{"compound": "tetragonal BaTe₃", "space_group": "P4̄2₁m", "method": "derived from HSE06 and from an estimate of the branch point (r2SCAN+rVV10)", "shifted height of the branch point above the conduction-band bottom [eV]": -0.776}
{"compound": "2D heterostructure CdBr₂/GaGeTe", "method": "HSE06 with r2SCAN's spin-orbit shift", "calculated lower sheet's gap [eV]": 1.58, "calculated upper sheet's gap [eV]": 4.38}
{"compound": "Xe (111) contacted by Ag (111)", "method": "r2SCAN+rVV10 with HSE06 band edges", "remark": "this method failed a lab check: a barrier's change between two metals on one substrate", "electron barrier [eV]": 2.86, "hole barrier [eV]": 4.11, "measured": "Ag on Xe (solid): Schottky barrier for electrons = 3.7 eV ((110) face, few-monolayer Xe film on clean Ag(110), inverse photoemission)"}
{"compound": "R-3m PtCoO2(0001) on Fm-3m NaF(100)", "method": "r2SCAN+rVV10", "remark": "this method failed a lab check: work of separation", "work of separation [J/m²]": 0.680}
{"compound": "RbTbSe₂ (0001)/Ba₂ZrS₄ (001) interface", "method": "r2SCAN+rVV10 with HSE06 band edges", "remark": "4f levels left out", "valence offset (film less substrate) [eV]": 1.51, "conduction offset (film less substrate) [eV]": 2.69}
{"compound": "LiI (111) contacted by TiTe₂ (0001)", "method": "r2SCAN+rVV10 with HSE06 band edges", "remark": "this method failed a lab check: a barrier's change between two metals on one substrate", "electron barrier [eV]": 4.24, "hole barrier [eV]": 0.720}
{"compound": "MgTiO₃ (011̄2)/Ta₃N₅ (110) interface", "method": "r2SCAN+rVV10 with HSE06 band edges", "valence offset (film less substrate) [eV]": -2.01, "conduction offset (film less substrate) [eV]": 1.02}
{"compound": "antiperovskite Er₃AlC (110) surface", "method": "DFT (r2SCAN)", "work function [eV]": 2.4}
{"compound": "2D heterostructure GeI₂/SnSe₂", "method": "r2SCAN+rVV10 with HSE06 band edges", "electron barrier from the lower sheet into the upper [eV]": 1.42}
{"compound": "Fm-3m MgSe(100) on Pa-3 RuS2(100)", "method": "r2SCAN+rVV10", "work of separation [J/m²]": 1.43, "shortest distance across [Å]": 2.47, "interface dipole [eV]": -0.987}
{"compound": "Sn (100)/BaAg₂ (011) junction", "method": "r2SCAN+rVV10", "work of separation [J/m²]": 1.19, "shortest distance across [Å]": 2.90, "contact potential [eV]": 1.90}
{"compound": "InGaO₃ (0001)/Rb₂HgO₂ (001) interface, lattice match 2", "method": "r2SCAN+rVV10 with HSE06 band edges", "valence offset (film less substrate) [eV]": -2.89, "conduction offset (film less substrate) [eV]": -2.99}
{"compound": "Ag (111)/Sb₂Te₂Se (0001) junction", "method": "r2SCAN+rVV10", "shortest distance across [Å]": 2.82, "interface dipole [eV]": 0.411}
{"compound": "FeSe₂ (101)/Cu₂ZnGeTe₄ (001) junction", "method": "r2SCAN+rVV10", "work of separation [J/m²]": 0.847, "shortest distance across [Å]": 2.50, "interface dipole [eV]": -0.198}
{"compound": "MgO (100)/TbNiSb (110) junction, lattice match 3", "method": "r2SCAN+rVV10", "work of separation [J/m²]": 0.697, "shortest distance across [Å]": 2.37, "interface dipole [eV]": -1.23}
{"compound": "single-layer Bi₂Te₃/NiTe₂ interface", "method": "r2SCAN+rVV10", "unrelaxed work of separation [J/m²]": 0.292, "spacing [Å]": 3.39, "work function of the contact [eV]": 4.66, "change of vacuum level on adding the sheet [eV]": -0.0764}
{"compound": "Sr on AlSb(001)", "method": "DFT (r2SCAN)", "interface energy [J/m²]": -3.04}
{"compound": "P4/mmm MnIr(110) on P4/nmm WO3(001)", "method": "r2SCAN+rVV10", "shortest distance across [Å]": 2.15, "interface dipole [eV]": -1.16}
{"compound": "YVO₄ (100) contacted by Nb₃Au (111)", "method": "r2SCAN+rVV10 with HSE06 band edges", "remark": "this method failed a lab check: a barrier's change between two metals on one substrate", "electron barrier [eV]": 0.374, "hole barrier [eV]": 4.08}
{"compound": "In (001)/CoSn (101̄0) junction, lattice match 3", "method": "r2SCAN+rVV10", "work of separation [J/m²]": 2.02, "shortest distance across [Å]": 2.57, "contact potential [eV]": -0.278}
{"compound": "I-4 Ti3Ge(110) on R-3m Bi(01-12)", "method": "r2SCAN+rVV10", "work of separation [J/m²]": 1.95, "shortest distance across [Å]": 2.82, "contact potential [eV]": -0.420}
{"compound": "Fm-3m NbN(100) on Pnma LaAsTe(001)", "method": "r2SCAN+rVV10 with HSE06 band edges", "remark": "this method failed a lab check: a barrier's change between two metals on one substrate", "electron barrier [eV]": 0.101, "hole barrier [eV]": 0.354}
{"compound": "Pm-3m YAg(100) on Cmce LaOS(110)", "method": "r2SCAN+rVV10 with HSE06 band edges", "remark": "this method failed a lab check: a barrier's change between two metals on one substrate", "electron barrier [eV]": 0.687, "hole barrier [eV]": 1.83}
{"compound": "Sr₂Ta₂O₇ (010)/Cu₂ZnGeSe₄ (101) interface", "method": "r2SCAN+rVV10 with HSE06 band edges", "valence offset (film less substrate) [eV]": -2.50, "conduction offset (film less substrate) [eV]": 1.06}